First-principles data

Zr4N5 [C2/m, #12] by N12 (remark: doubtful: it includes the strain energy of another functional's geometry) → formation energy -1.48 eV per atom
In6N4PAs [P3m1, #156] by LDA (remark: doubtful: it includes the strain energy of another functional's geometry) → formation energy -0.04 eV per atom
KLiSn4Cl10 [I422, #97] by PBEsol → formation energy -1.25 eV per atom
ZrRh2Ga [Fm-3m, #225] by r2SCAN → formation energy -0.91 eV per atom
PbSrBiSbO6 [F-43m, #216] by MACE-MPA-0 (machine-learned potential) → formation energy -1.72 eV per atom
MgCoO2 [P4/mmm, #123] by RPA@r²SCAN (remark: not the ground state) → formation energy -2.00 eV per atom
Nb2Ni [P4/nmm] by HSE06 (remark: doubtful: it includes the strain energy of another functional's geometry) → formation energy -0.08 eV per atom
LiReO4 [I41cd, #110] by HSE06 → formation energy -1.84 eV per atom [measured: LiReO4 (phase not stated): formation enthalpy -1060.4 kJ/mol (298.15 K)]
CeIr3B [Pm-3m, #221] by SevenNet-l3i5 (machine-learned potential) → formation energy -0.59 eV per atom
Sc5AsTe4 [Immm, #71] by PET-MAD-S 1.6 (machine-learned potential) → formation energy -1.38 eV per atom
CsMg2Pb2As3 [Pmmm, #47] by rSCAN (remark: doubtful: it includes the strain energy of another functional's geometry) → formation energy -0.36 eV per atom
Ca2PdAu3Ga2 [P3m1, #156] by HSE06 → formation energy -0.66 eV per atom
TbTeF [P4/nmm, #129] by MS-B86bl (remark: doubtful: it includes the strain energy of another functional's geometry) → formation energy -2.47 eV per atom
Cd5BeSSe5 [P3m1, #156] by LDA → formation energy -0.51 eV per atom
RuPtPdCu [F-43m, #216] by PBEsol → formation energy 0.27 eV per atom
bixbyite Mn2O3 [Ia-3, #206] by LDA → formation energy -1.78 eV per atom [measured: formation enthalpy -959 kJ/mol, or -1.988 eV/atom (cubic)]
Al7N5P2 [R3m, #160] by r2SCAN → formation energy -1.10 eV per atom
SnCdSe2 [P4/mmm, #123] by r2SCAN → formation energy -0.51 eV per atom
LaPt2Al2 [P4/nmm, #129] by SCAN (remark: doubtful: it includes the strain energy of another functional's geometry) → formation energy -1.38 eV per atom
K2AlInSb2 [Cm, #8] by mBEEF → formation energy -0.43 eV per atom
InGa3N2As2 [Cmm2, #35] by r2SCAN → formation energy -0.16 eV per atom
Fe11Si [Cmmm, #65], ferromagnetically ordered by AM05 (remark: doubtful: it includes the strain energy of another functional's geometry) → formation energy -0.14 eV per atom
Y3Fe2Co6Ni [R-3m, #166] by r2SCAN → formation energy -0.15 eV per atom
Pt2HfGe2 [I4/mmm, #139] by MS0 → formation energy -0.49 eV per atom
Sc4AsTeSe3 [P-1, #2], P-1-type order, 39% pairs of dissimilar atoms by r2SCAN → formation energy -1.71 eV per atom
SrZnIn [C2/m, #12] by PET-OMAD-S (machine-learned potential) → formation energy -0.38 eV per atom
NbWSn2Te8 [Pmm2, #25] by rev-vdW-DF2 → formation energy -0.07 eV per atom
YScC3N6 [Cm, #8] by PET-OMat-S (machine-learned potential) → formation energy -0.81 eV per atom
AgCu4NiBi2 [Pm] by r2SCAN → formation energy 0.19 eV per atom
CdSn2Se2Te [Fmmm] by LDA (remark: doubtful: it includes the strain energy of another functional's geometry) → formation energy -0.39 eV per atom
ZrSc5AlAs2 [Amm2] by HSE06 → formation energy -0.81 eV per atom
Sr4In2Cu6Sn3Ge5 [Fmm2, #42] by r2SCAN → formation energy -0.36 eV per atom